First-principles data

compound, case, functional, remark, activation energy from the adsorbed state [eV], energy of the transition state with respect to the separated reactants [eV]
amorphous HfO2 film surface with an areal OH density of 6.7/nm², "reaction MoCp2H2 → MoH(C5H5)2* + H* (MoCp2H2 = bis(cyclopentadienyl)dihydridomolybdenum), surface cell area 1.19 nm²", r2SCAN+rVV10, "this method missed its lab check on barriers; from a constrained structure, not a true saddle; one patch of a glass that a learned potential made", 2.50, 1.15
bare TiN(100) slab, "reaction ZrCp(NMe2)3 → C11H22N3Zr* + H* (by C-H scission, with the H going to the surface's N; ZrCp(NMe2)3 = (cyclopentadienyl)tris(dimethylamido)zirconium), surface cell area 1.16 nm²", RPBE//r2SCAN+rVV10, r2SCAN+rVV10 missed its lab check on barriers; crowded by its periodic images, 1.36, 2.80
α-cristobalite SiO2(101) surface with 4.9 Si-H groups per nm², "reaction Ru(PhEt)(Et-chd) → Ru(PhEt)* + Et-chd (with further changes of bonds; Ru(PhEt)(Et-chd) = (1-ethyl-1,4-cyclohexadiene)(ethylbenzene)ruthenium), surface cell area 1.63 nm²", r2SCAN+rVV10, "this method missed its lab check on barriers; a lower path may exist; from a constrained structure, not a true saddle", 1.49, 0.86